First-principles data

Al₂Mg₈Zn (Immm) by r2SCAN (remark: metallic, and in good metals electrons carry most of the heat) → K/G 2.19, vl 5.74 km/s, sound velocity vT (shear mode) 3.06 km/s, mean sound speed 3.42 km/s, T_Debye 371 K, minimum lattice thermal conductivity κ_min 0.88 W m-1 K-1